Calculated properties

r2SCAN+rVV10 run on Y₄As₃Te (No. 47) finished: interband contribution to ε2 at 0.5 eV = 3.9, interband contribution to ε2 at 0.75 eV = 2.2, interband contribution to ε2 at 1 eV = 1.2, interband contribution to ε2 at 1.25 eV = 0.76, interband contribution to ε2 at 1.5 eV = 2.5, interband contribution to ε2 at 2 eV = 5.7
r2SCAN+rVV10 run on Ba₆As₂PS (No. 14) finished: minimum Ba–S interatomic distance = 3.09 Å, minimum Ba–P interatomic distance = 3.10 Å, minimum Ba–As interatomic distance = 3.34 Å
r2SCAN+U+rVV10 run on TlCrBr₂F (No. 123) finished: interband contribution to ε2 at 0.5 eV = 0.00, interband contribution to ε2 at 0.75 eV = 0.00, interband contribution to ε2 at 1 eV = 0.00, interband contribution to ε2 at 1.25 eV = 0.04, interband contribution to ε2 at 1.5 eV = 0.53, interband contribution to ε2 at 2 eV = 3.6
r2SCAN meta-GGA run on BaNi₂Si₂ (No. 63) finished: occupation n_5p per Ba atom = 6.0, normalized first moment of the occupied Ba 5p projected density of states about EF = -13.68 eV, occupation n_3d per Ni atom = 8.9, normalized first moment of the occupied Ni 3d projected density of states about EF = -2.33 eV, occupation n_3p per Si atom = 3.3, normalized first moment of the occupied Si 3p projected density of states about EF = -3.21 eV
r2SCAN meta-GGA run on ordered Ga₀.₆₂₅Al₀.₃₇₅ (No. 12) finished: average QTAIM atomic volume of Ga = 18.5 Å³, average QTAIM atomic volume of Al = 14.1 Å³
r2SCAN+U run on K2NiF4-type Pr₂NiO₄ finished: incompressibility = 167 GPa
r2SCAN meta-GGA run on rubidium dihydrogen phosphite (No. 14) finished: occupation n_2p per O atom = 5.1, normalized first moment of the occupied O 2p projected density of states about the VBM = -2.04 eV
r2SCAN meta-GGA run on Zn₂GaAl₄ (No. 166) finished: λ at the reflectance dip = 680 nm, reflectivity at the dip wavelength = 85 %
r2SCAN meta-GGA run on Pb2NpTeO8 (P21/c) finished: conduction-band effective mass = 6.80 m_0
r2SCAN meta-GGA run on MgHfPt₂Bi₂ (No. 122) finished: DOS at the Fermi level (SOC included) = 0.05 per eV per atom
r2SCAN meta-GGA run on NbPt₂Cu (No. 139) finished: abs. cross section per particle volume (small sphere in water, 400–700 nm) = 7.5 μm²/μm³, abs. cross section per particle volume (small sphere in water, 700–1350 nm) = 4.2 μm²/μm³
r2SCAN meta-GGA run on Zr₃Pd₇Si₄ (No. 12) finished: L* value = 78, CIE a* = -2, b* = 3, chroma C* = 4
r2SCAN+U run on Ni(VO)2(PO4)2·4H2O (I4/m) finished: Vzz(P) = 0.91 ×10²¹ V/m², EFG asymmetry parameter η at the P site = 0.00
r2SCAN+rVV10 run on LiTl₂LaCl₆ (No. 14) finished: occupation n_3p per Cl atom = 5.5, normalized first moment of the occupied Cl 3p projected density of states about the VBM = -1.61 eV
HSE06 hybrid DFT run on HgTcO4Cl (C2/m) finished: calculated energy gap = 3.7 eV
r2SCAN meta-GGA run on ScAg₂In (No. 194) finished: occupation n_5p per In atom = 2.7, normalized first moment of the occupied In 5p projected density of states about EF = -2.65 eV